Computed values

Task: estimate the r2SCAN+rVV10 with HSE06 band edges result for the Fd-3m Ge(111)/C2/c SrAl4O7(110) heterointerface.
Answer: valence offset (film less substrate) 3.93 eV and conduction offset (film less substrate) -0.990 eV

Q: What does r2SCAN+rVV10 with HSE06 band edges give for P63/mmc WSe2(0001) on I4/mmm Bi2O2Se(112)?
A: The valence offset (film less substrate) is 0.199 eV and the conduction offset (film less substrate) is 0.666 eV.

Q: What does r2SCAN+rVV10 with HSE06 band edges give for P-4m2 InGaAs2(100) [zincblende (110)] on R3m BaTiO3(11-20)?
A: The valence offset (film less substrate) is 3.45 eV and the conduction offset (film less substrate) is 0.339 eV.

Task: estimate the r2SCAN+rVV10 with HSE06 band edges result for the P63mc AlN(10-10)/Fm-3m Xe(100) heterointerface.
Answer: valence offset (film less substrate) 1.50 eV and conduction offset (film less substrate) 0.173 eV

Q: What does r2SCAN+rVV10 with HSE06 band edges give for the Fm-3m BaF2(111)/P63/mmc SrCuAs(11-20) heterointerface, fit 2?
A: The valence offset (film less substrate) is -6.78 eV and the conduction offset (film less substrate) is 1.53 eV.

Task: estimate the r2SCAN+rVV10 with HSE06 band edges result for the P21 HfZrO4(001) [ferroelectric hafnia (100)]/P-3m1 La2O2Se(0001) heterointerface.
Answer: valence offset (film less substrate) -1.64 eV and conduction offset (film less substrate) 0.819 eV

Q: What does r2SCAN+rVV10 with HSE06 band edges give for the P42/mnm MgF2(110)/Pnma Ca2GeO4(101) heterointerface, fit 2?
A: The valence offset (film less substrate) is -4.06 eV and the conduction offset (film less substrate) is 0.120 eV.

Task: estimate the r2SCAN+rVV10 with HSE06 band edges result for the P-4m2 AlInP2(100) [zincblende (110)]/Fm-3m Mg2Si(111) heterointerface.
Answer: valence offset (film less substrate) -0.683 eV and conduction offset (film less substrate) 0.966 eV